{"compound": "RuTiO₄", "space_group": "Cmmm, No. 65", "system": "In-on-Ti substitution, 1 out of 4", "method": "LDA", "remark": "doubtful: it includes the strain energy of another functional's geometry", "substitution energy [eV]": 4.96}